At the PBEsol level, ScBiS2 [C2/c] (remark: without LO-TO splitting) shows a highest zone-center phonon frequency of 359 cm-1.
According to PET-OMAD-S (machine-learned potential), Ga4AlAs3N2 [#5] (P = 12 GPa) (remark: without LO-TO splitting) has a highest zone-center phonon frequency of 688 cm-1.
According to r2SCAN, Rb2CaThO4 [#10] ((010)-plane biaxial strain: +3.6%, cell clamped out of plane) (remark: without LO-TO splitting) has a highest zone-center phonon frequency of 504 cm-1.
At the r2SCAN level, NaLiCdTiO4 [#82] ((001)-plane biaxial strain: +3%, cell clamped out of plane) (remark: without LO-TO splitting) shows a highest zone-center phonon frequency of 718 cm-1.